Relaxed structures from a DFT study of Sc on Ga's site at the threading edge (a-type) dislocation in GaN (P63mc)

They can include metastable forms and reference structures, such as a clean host or a free molecule. Learned potentials proposed many of the starting structures, and made any amorphous part.

The defect in the dipole's cell (Ga339N340Sc), relaxed in r2SCAN:
680
Lattice="27.1054 0 -0.0001 1.511 27.6512 -0.0001 0 0 10.3674" pbc="T T T"
Ga 16.188 1.615 0
Ga 19.522 1.556 0
Ga 22.862 1.604 -0.001
Ga 12.818 1.771 0
Ga 26.248 1.753 0
Ga 2.555 1.934 0
Ga 9.425 1.946 0
Ga 4.122 4.734 0.001
Ga 7.865 4.753 0.002
Ga 19.523 7.011 0
Ga 17.973 9.802 0.003
Ga 21.076 9.768 0.002
Ga 24.168 9.847 0.002
Ga 14.908 9.94 0.002
Ga 27.196 10.046 0.001
Ga 11.894 10.132 0.002
Ga 19.52 12.534 0.004
Ga 22.584 12.558 0.002
Ga 16.494 12.685 0.002
Ga 25.589 12.766 0
Ga 13.501 12.896 0.002
Ga 10.526 13.126 0.001
Ga 4.452 13.268 -0.001
Ga 7.514 13.288 0
Ga 21.044 15.243 0.004
Ga 18.051 15.406 0.003
Ga 24.019 15.467 -0.001
Ga 15.08 15.663 0.002
Ga 26.98 15.77 -0.001
Ga 12.081 15.865 0.003
Ga 2.894 15.976 0.002
Ga 9.047 16.017 0.003
Ga 5.968 16.058 0.002
Ga 22.417 18.109 0.006
Ga 16.738 18.414 0.009
Ga 25.326 18.48 0
Ga 13.703 18.608 0.004
Ga 1.268 18.686 0.003
Ga 10.625 18.749 0.004
Ga 4.376 18.797 0.002
Ga 7.506 18.817 0.003
Ga 18.876 21.115 0.007
Ga 26.495 21.334 -0.001
Ga 12.339 21.45 -0.001
Ga 2.651 21.489 -0.001
Ga 9.117 21.543 0
Ga 5.89 21.558 0
Ga 21.035 23.707 0.008
Ga 17.533 23.9 0.013
Ga 24.543 23.916 0.004
Ga 14.146 24.08 0
Ga 27.945 24.1 0
Ga 4.195 24.242 -0.001
Ga 10.808 24.228 0
Ga 7.505 24.284 0
Ga 19.347 26.498 0.001
Ga 22.721 26.499 0
Ga 15.941 26.665 0.003
Ga 26.139 26.666 0.002
Ga 2.441 26.841 0.001
Ga 12.553 26.84 0.001
Ga 5.833 26.992 -0.001
Ga 9.175 26.992 -0.001
N 17.976 9.808 1.948
N 21.079 9.771 1.946
N 14.903 9.949 1.949
N 24.174 9.852 1.945
N 11.877 10.147 1.947
N 27.212 10.056 1.944
N 3.035 10.378 1.924
N 8.942 10.421 1.926
N 5.988 10.652 1.901
N 19.526 12.544 1.938
N 22.579 12.566 1.936
N 16.497 12.688 1.943
N 25.581 12.779 1.94
N 13.509 12.917 1.947
N 1.436 13.069 1.937
N 10.533 13.139 1.94
N 4.438 13.296 1.93
N 7.526 13.317 1.931
N 21.049 15.255 1.924
N 18.034 15.383 1.935
N 24.018 15.48 1.931
N 15.085 15.685 1.947
N 26.974 15.785 1.94
N 12.088 15.883 1.945
N 2.886 15.992 1.94
N 9.058 16.034 1.942
N 5.97 16.071 1.941
N 19.586 17.967 1.864
N 22.468 18.151 1.917
N 25.363 18.5 1.935
N 13.689 18.624 1.947
N 1.283 18.697 1.943
N 4.382 18.803 1.946
N 7.51 18.823 1.947
N 10.624 18.759 1.948
N 18.541 21.224 1.888
N 23.465 21.182 1.926
N 15.461 21.32 1.945
N 26.573 21.34 1.948
N 19.523 1.536 1.965
N 16.19 1.593 1.966
N 22.86 1.578 1.965
N 26.252 1.726 1.964
N 12.814 1.751 1.965
N 2.56 1.909 1.967
N 9.419 1.926 1.968
N 5.994 2.087 1.974
N 17.881 4.279 1.961
N 21.166 4.264 1.96
N 24.475 4.335 1.961
N 14.584 4.372 1.962
N 0.732 4.494 1.964
N 11.239 4.537 1.965
N 4.168 4.707 1.972
N 7.816 4.727 1.974
N 19.524 7.006 1.955
N 22.736 7.027 1.954
N 16.321 7.071 1.956
N 25.958 7.142 1.955
N 13.118 7.212 1.957
N 2.094 7.361 1.953
N 9.89 7.415 1.954
N 5.211 7.797 1.952
N 6.78 7.808 1.953
N 16.708 18.44 1.952
N 2.675 21.484 1.952
N 9.111 21.539 1.954
N 12.308 21.452 1.953
N 5.896 21.552 1.953
N 21.032 23.665 1.983
N 17.508 23.914 1.977
N 24.555 23.905 1.968
N 14.134 24.07 1.962
N 27.953 24.081 1.961
N 4.197 24.223 1.96
N 10.807 24.213 1.961
N 7.506 24.269 1.961
N 19.35 26.473 1.972
N 22.718 26.47 1.97
N 15.935 26.648 1.967
N 26.142 26.638 1.966
N 2.442 26.813 1.964
N 12.551 26.818 1.965
N 5.83 26.967 1.966
N 9.178 26.968 1.967
Ga 22.028 20.031 2.392
Ga 17.851 0.682 2.592
Ga 21.195 0.678 2.592
Ga 14.468 0.835 2.594
Ga 24.587 0.825 2.593
Ga 0.888 0.999 2.594
Ga 11.082 1.007 2.594
Ga 4.307 1.17 2.591
Ga 7.679 1.173 2.591
Ga 16.216 3.441 2.593
Ga 19.521 3.383 2.593
Ga 22.833 3.424 2.592
Ga 12.878 3.591 2.593
Ga 26.188 3.564 2.593
Ga 2.484 3.75 2.597
Ga 9.496 3.77 2.597
Ga 5.994 3.966 2.598
Ga 17.908 6.121 2.594
Ga 21.137 6.106 2.593
Ga 14.683 6.216 2.593
Ga 24.377 6.175 2.592
Ga 0.531 6.331 2.591
Ga 11.446 6.378 2.592
Ga 3.819 6.532 2.593
Ga 8.173 6.554 2.594
Ga 19.52 8.843 2.596
Ga 16.399 8.912 2.597
Ga 22.653 8.864 2.595
Ga 25.761 8.978 2.596
Ga 13.32 9.054 2.597
Ga 1.701 9.187 2.597
Ga 10.289 9.248 2.598
Ga 4.611 9.554 2.59
Ga 7.378 9.571 2.59
Ga 17.978 11.638 2.597
Ga 21.061 11.598 2.595
Ga 24.138 11.682 2.595
Ga 14.939 11.789 2.597
Ga 27.153 11.899 2.592
Ga 11.944 11.998 2.594
Ga 3.007 12.199 2.592
Ga 8.972 12.242 2.593
Ga 5.988 12.408 2.592
Ga 19.515 14.356 2.594
Ga 22.59 14.379 2.592
Ga 16.484 14.514 2.597
Ga 25.581 14.613 2.589
Ga 13.522 14.766 2.594
Ga 1.437 14.901 2.591
Ga 10.529 14.971 2.594
Ga 4.446 15.1 2.594
Ga 7.506 15.121 2.595
Ga 21.065 17.046 2.576
Ga 18.047 17.186 2.581
Ga 24.004 17.308 2.582
Ga 15.132 17.532 2.595
Ga 26.934 17.621 2.59
Ga 12.116 17.719 2.593
Ga 2.859 17.815 2.593
Ga 5.951 17.892 2.593
Ga 9.052 17.857 2.594
Ga 16.928 20.298 2.571
Ga 25.065 20.311 2.585
Ga 13.842 20.457 2.59
Ga 28.216 20.52 2.586
Ga 4.304 20.63 2.589
Ga 10.687 20.59 2.59
Ga 7.501 20.652 2.59
Ga 19.165 22.931 2.585
Ga 22.901 22.934 2.59
Ga 15.764 23.14 2.585
Ga 26.312 23.155 2.584
Ga 2.559 23.311 2.587
Ga 12.432 23.284 2.588
Ga 5.863 23.385 2.589
Ga 9.143 23.373 2.59
Ga 21.034 25.56 2.59
Ga 17.597 25.74 2.594
Ga 24.472 25.734 2.591
Ga 14.204 25.904 2.592
Ga 27.884 25.911 2.591
Ga 4.166 26.062 2.591
Ga 7.505 26.111 2.59
Ga 10.835 26.054 2.591
Sc 19.619 19.773 2.754
N 17.912 6.127 4.547
N 21.129 6.113 4.546
N 14.708 6.217 4.546
N 24.351 6.181 4.545
N 0.45 6.322 4.541
N 11.531 6.365 4.543
N 3.562 6.49 4.522
N 8.436 6.511 4.523
N 19.517 8.84 4.54
N 16.402 8.904 4.54
N 22.646 8.86 4.539
N 13.339 9.041 4.539
N 25.745 8.967 4.536
N 1.663 9.167 4.532
N 10.332 9.224 4.534
N 4.539 9.539 4.502
N 7.453 9.556 4.503
N 17.968 11.627 4.536
N 21.059 11.589 4.534
N 24.144 11.669 4.533
N 14.936 11.779 4.538
N 27.159 11.881 4.533
N 11.942 11.979 4.538
N 3.004 12.193 4.523
N 8.979 12.236 4.525
N 5.989 12.372 4.513
N 19.502 14.342 4.525
N 22.595 14.362 4.523
N 16.49 14.52 4.535
N 25.592 14.597 4.528
N 13.518 14.747 4.539
N 1.445 14.889 4.531
N 10.524 14.959 4.535
N 4.453 15.084 4.528
N 7.501 15.105 4.53
N 21.043 17.008 4.499
N 18.095 17.242 4.519
N 23.995 17.287 4.51
N 15.155 17.519 4.54
N 26.922 17.611 4.533
N 12.123 17.71 4.541
N 2.856 17.807 4.536
N 9.051 17.849 4.539
N 5.949 17.886 4.537
N 21.799 19.872 4.528
N 17.157 20.256 4.539
N 24.935 20.304 4.541
N 13.91 20.452 4.549
N 28.176 20.521 4.545
N 4.292 20.635 4.545
N 10.705 20.59 4.547
N 7.502 20.656 4.546
N 17.847 0.704 4.56
N 21.197 0.703 4.559
N 14.469 0.856 4.558
N 24.586 0.852 4.556
N 0.887 1.028 4.558
N 11.084 1.029 4.559
N 4.313 1.203 4.562
N 7.675 1.204 4.563
N 19.52 3.399 4.554
N 22.831 3.443 4.553
N 16.216 3.457 4.554
N 12.886 3.605 4.554
N 26.179 3.584 4.553
N 2.471 3.765 4.561
N 9.511 3.78 4.562
N 5.995 4.026 4.574
N 19.21 22.953 4.57
N 22.858 22.958 4.563
N 15.786 23.133 4.556
N 26.295 23.171 4.554
N 2.553 23.33 4.552
N 12.441 23.294 4.553
N 5.862 23.4 4.551
N 9.145 23.386 4.552
N 21.033 25.587 4.568
N 17.603 25.753 4.562
N 24.467 25.757 4.559
N 14.207 25.922 4.558
N 27.882 25.939 4.556
N 4.169 26.09 4.556
N 7.505 26.133 4.556
N 10.833 26.077 4.557
N 20.264 19.865 4.763
Ga 4.884 7.715 5.087
Ga 7.11 7.731 5.088
Ga 16.188 1.616 5.184
Ga 19.522 1.557 5.184
Ga 22.862 1.604 5.183
Ga 12.818 1.772 5.184
Ga 26.248 1.753 5.184
Ga 2.555 1.934 5.184
Ga 9.425 1.947 5.184
Ga 5.994 2.12 5.181
Ga 17.882 4.293 5.183
Ga 21.164 4.28 5.182
Ga 14.59 4.386 5.181
Ga 24.468 4.353 5.181
Ga 0.712 4.508 5.178
Ga 11.26 4.546 5.178
Ga 4.121 4.734 5.185
Ga 7.865 4.753 5.185
Ga 19.523 7.011 5.183
Ga 22.722 7.033 5.182
Ga 16.333 7.074 5.183
Ga 25.913 7.145 5.18
Ga 13.165 7.209 5.18
Ga 1.947 7.352 5.18
Ga 10.041 7.402 5.181
Ga 17.974 9.803 5.187
Ga 21.076 9.768 5.186
Ga 24.168 9.847 5.186
Ga 14.909 9.941 5.187
Ga 27.196 10.046 5.185
Ga 11.894 10.132 5.186
Ga 3.013 10.376 5.179
Ga 8.968 10.418 5.18
Ga 5.99 10.576 5.168
Ga 19.521 12.536 5.189
Ga 22.584 12.559 5.188
Ga 16.495 12.686 5.188
Ga 25.59 12.766 5.183
Ga 13.501 12.897 5.186
Ga 1.444 13.059 5.182
Ga 10.527 13.126 5.185
Ga 4.452 13.268 5.183
Ga 7.514 13.288 5.184
Ga 21.045 15.246 5.185
Ga 18.054 15.41 5.187
Ga 24.021 15.468 5.182
Ga 15.081 15.664 5.188
Ga 26.98 15.77 5.183
Ga 12.081 15.865 5.188
Ga 2.895 15.976 5.185
Ga 9.047 16.017 5.187
Ga 5.969 16.058 5.186
Ga 22.424 18.121 5.165
Ga 16.742 18.417 5.188
Ga 25.327 18.48 5.186
Ga 13.706 18.607 5.189
Ga 1.269 18.686 5.186
Ga 10.626 18.749 5.188
Ga 4.376 18.797 5.186
Ga 7.507 18.817 5.186
Ga 23.205 21.124 5.171
Ga 15.58 21.293 5.186
Ga 26.495 21.333 5.179
Ga 12.341 21.45 5.185
Ga 2.651 21.489 5.182
Ga 9.118 21.543 5.185
Ga 5.89 21.558 5.184
Ga 21.038 23.708 5.189
Ga 17.526 23.911 5.188
Ga 24.542 23.914 5.187
Ga 14.144 24.08 5.185
Ga 27.945 24.1 5.183
Ga 4.195 24.242 5.183
Ga 10.808 24.228 5.184
Ga 7.505 24.284 5.183
Ga 19.348 26.5 5.186
Ga 22.721 26.499 5.184
Ga 15.939 26.668 5.188
Ga 26.139 26.665 5.185
Ga 2.441 26.841 5.184
Ga 12.553 26.84 5.185
Ga 5.833 26.992 5.183
Ga 9.175 26.991 5.183
Ga 19.66 18.051 5.256
Ga 18.849 21.158 5.255
N 19.522 1.533 7.148
N 16.191 1.59 7.15
N 22.859 1.576 7.149
N 12.816 1.748 7.149
N 26.251 1.726 7.148
N 17.881 4.278 7.144
N 21.166 4.264 7.144
N 24.475 4.335 7.145
N 14.584 4.372 7.146
N 0.732 4.494 7.147
N 11.24 4.536 7.149
N 19.524 7.007 7.139
N 22.735 7.028 7.138
N 16.321 7.072 7.14
N 25.957 7.143 7.139
N 13.118 7.212 7.141
N 2.094 7.361 7.136
N 9.891 7.414 7.138
N 5.211 7.797 7.136
N 6.78 7.808 7.136
N 17.977 9.811 7.132
N 21.078 9.774 7.13
N 24.172 9.855 7.129
N 14.904 9.952 7.133
N 11.877 10.147 7.131
N 27.212 10.055 7.127
N 3.035 10.378 7.108
N 8.942 10.421 7.109
N 5.988 10.652 7.085
N 19.526 12.553 7.123
N 22.575 12.575 7.121
N 16.502 12.698 7.128
N 25.582 12.776 7.123
N 13.509 12.917 7.131
N 1.436 13.069 7.121
N 10.533 13.138 7.124
N 4.438 13.296 7.114
N 7.527 13.317 7.115
N 21.039 15.282 7.104
N 18.045 15.417 7.117
N 24.022 15.473 7.114
N 15.084 15.685 7.131
N 26.974 15.784 7.124
N 12.088 15.882 7.129
N 2.886 15.992 7.123
N 9.058 16.034 7.126
N 5.97 16.071 7.125
N 19.568 18.086 7.145
N 22.483 18.126 7.082
N 16.696 18.439 7.124
N 25.363 18.498 7.121
N 13.686 18.623 7.131
N 1.284 18.697 7.126
N 4.382 18.803 7.129
N 7.51 18.823 7.131
N 10.624 18.759 7.131
N 23.462 21.175 7.107
N 15.494 21.301 7.135
N 26.578 21.343 7.13
N 12.316 21.449 7.137
N 2.677 21.484 7.135
N 9.114 21.538 7.138
N 5.898 21.552 7.137
N 14.138 24.063 7.146
N 27.954 24.081 7.144
N 4.197 24.223 7.144
N 10.809 24.211 7.145
N 7.507 24.268 7.144
N 26.141 26.637 7.149
N 2.442 26.813 7.148
N 12.554 26.815 7.149
N 2.56 1.909 7.151
N 9.42 1.925 7.152
N 5.994 2.087 7.158
N 4.168 4.707 7.156
N 7.817 4.727 7.157
N 18.58 21.163 7.158
N 21.031 23.644 7.165
N 17.514 23.891 7.153
N 24.557 23.901 7.151
N 19.351 26.465 7.156
N 22.716 26.465 7.154
N 15.939 26.641 7.151
N 5.831 26.967 7.15
N 9.179 26.968 7.151
Ga 19.917 19.929 7.684
Ga 22.141 19.95 7.676
Ga 17.851 0.677 7.776
Ga 21.194 0.675 7.776
Ga 14.47 0.83 7.778
Ga 24.586 0.824 7.777
Ga 0.888 0.999 7.777
Ga 11.083 1.005 7.778
Ga 4.308 1.17 7.775
Ga 7.679 1.172 7.775
Ga 16.216 3.439 7.776
Ga 19.521 3.382 7.776
Ga 22.832 3.423 7.776
Ga 12.879 3.589 7.777
Ga 26.187 3.564 7.776
Ga 2.484 3.75 7.78
Ga 9.497 3.769 7.781
Ga 5.994 3.966 7.781
Ga 17.908 6.121 7.777
Ga 21.136 6.106 7.777
Ga 14.684 6.216 7.777
Ga 24.376 6.175 7.776
Ga 0.531 6.331 7.775
Ga 11.447 6.378 7.776
Ga 3.819 6.532 7.776
Ga 8.173 6.554 7.778
Ga 19.52 8.845 7.779
Ga 16.4 8.913 7.781
Ga 22.652 8.865 7.779
Ga 25.76 8.979 7.78
Ga 13.321 9.056 7.781
Ga 1.701 9.187 7.781
Ga 10.29 9.247 7.781
Ga 4.611 9.554 7.774
Ga 7.378 9.571 7.774
Ga 17.979 11.642 7.78
Ga 21.059 11.602 7.779
Ga 24.135 11.687 7.778
Ga 14.942 11.794 7.78
Ga 27.153 11.897 7.776
Ga 11.945 11.998 7.778
Ga 3.007 12.199 7.776
Ga 8.972 12.242 7.777
Ga 5.988 12.408 7.776
Ga 19.514 14.369 7.777
Ga 22.579 14.391 7.775
Ga 16.495 14.529 7.777
Ga 25.583 14.608 7.774
Ga 13.523 14.765 7.778
Ga 1.438 14.9 7.775
Ga 10.529 14.97 7.777
Ga 4.446 15.1 7.778
Ga 7.507 15.121 7.778
Ga 21.053 17.074 7.767
Ga 18.042 17.229 7.785
Ga 24.011 17.292 7.767
Ga 15.13 17.532 7.778
Ga 26.936 17.62 7.774
Ga 12.115 17.72 7.778
Ga 2.86 17.815 7.777
Ga 5.951 17.892 7.777
Ga 9.052 17.858 7.777
Ga 16.977 20.258 7.789
Ga 25.078 20.315 7.767
Ga 13.858 20.455 7.771
Ga 28.219 20.52 7.77
Ga 4.305 20.63 7.773
Ga 10.691 20.589 7.773
Ga 7.503 20.652 7.774
Ga 19.162 22.929 7.793
Ga 22.905 22.93 7.773
Ga 15.767 23.124 7.771
Ga 26.315 23.157 7.769
Ga 2.56 23.312 7.771
Ga 12.434 23.281 7.772
Ga 5.863 23.385 7.773
Ga 9.144 23.373 7.773
Ga 21.034 25.55 7.774
Ga 17.599 25.725 7.778
Ga 24.472 25.731 7.775
Ga 14.206 25.899 7.776
Ga 27.884 25.911 7.775
Ga 4.166 26.062 7.774
Ga 7.505 26.111 7.774
Ga 10.836 26.053 7.775
N 17.846 0.702 9.743
N 21.197 0.702 9.742
N 14.47 0.854 9.741
N 24.586 0.853 9.74
N 0.887 1.028 9.741
N 11.084 1.029 9.742
N 4.313 1.203 9.746
N 7.675 1.204 9.746
N 19.52 3.398 9.737
N 22.83 3.443 9.737
N 16.216 3.456 9.737
N 12.887 3.604 9.738
N 26.179 3.584 9.737
N 2.471 3.765 9.745
N 9.511 3.78 9.745
N 17.912 6.126 9.73
N 21.129 6.113 9.73
N 14.708 6.216 9.729
N 24.351 6.18 9.728
N 0.45 6.322 9.725
N 11.531 6.364 9.726
N 3.562 6.49 9.706
N 8.436 6.511 9.707
N 19.517 8.839 9.724
N 16.402 8.903 9.724
N 22.646 8.859 9.722
N 13.338 9.04 9.723
N 25.745 8.966 9.72
N 1.663 9.167 9.716
N 10.332 9.224 9.718
N 4.539 9.539 9.686
N 7.453 9.556 9.687
N 17.968 11.625 9.719
N 21.059 11.588 9.717
N 24.145 11.668 9.715
N 14.935 11.777 9.721
N 27.159 11.881 9.717
N 11.941 11.978 9.722
N 3.004 12.193 9.707
N 8.979 12.236 9.709
N 5.989 12.372 9.696
N 19.502 14.34 9.708
N 22.594 14.361 9.705
N 16.489 14.517 9.716
N 25.591 14.596 9.712
N 13.516 14.746 9.723
N 1.445 14.89 9.714
N 10.523 14.959 9.719
N 4.453 15.084 9.712
N 7.5 15.105 9.713
N 21.056 16.995 9.675
N 18.073 17.227 9.706
N 23.992 17.288 9.698
N 15.149 17.517 9.725
N 26.921 17.611 9.717
N 12.121 17.709 9.725
N 2.856 17.807 9.72
N 9.049 17.849 9.723
N 5.949 17.886 9.721
N 20.25 19.842 9.733
N 21.818 19.86 9.723
N 17.132 20.244 9.738
N 24.933 20.306 9.723
N 13.904 20.452 9.731
N 28.175 20.521 9.729
N 4.292 20.635 9.729
N 10.703 20.591 9.73
N 7.502 20.656 9.729
N 22.858 22.961 9.744
N 15.787 23.133 9.741
N 26.295 23.171 9.738
N 2.553 23.33 9.735
N 12.44 23.294 9.737
N 5.861 23.4 9.735
N 9.145 23.386 9.735
N 21.034 25.586 9.75
N 17.604 25.744 9.745
N 24.467 25.758 9.742
N 14.208 25.921 9.741
N 27.882 25.939 9.739
N 4.169 26.09 9.74
N 7.505 26.133 9.739
N 10.833 26.077 9.741
N 5.995 4.026 9.757
N 19.217 22.951 9.752
Ga 4.884 7.715 10.27
Ga 7.11 7.731 10.271
Ga 19.655 18.067 10.342
Ga 5.994 2.12 10.364
Ga 17.882 4.293 10.366
Ga 21.164 4.28 10.366
Ga 14.59 4.386 10.365
Ga 24.468 4.353 10.364
Ga 0.712 4.508 10.362
Ga 11.26 4.545 10.362
Ga 22.722 7.033 10.366
Ga 16.333 7.073 10.366
Ga 25.913 7.144 10.364
Ga 13.165 7.209 10.364
Ga 1.947 7.352 10.364
Ga 10.041 7.402 10.364
Ga 3.013 10.376 10.363
Ga 8.968 10.418 10.364
Ga 5.99 10.576 10.352
Ga 1.444 13.059 10.366
Ga 23.208 21.137 10.363
Ga 15.578 21.291 10.359
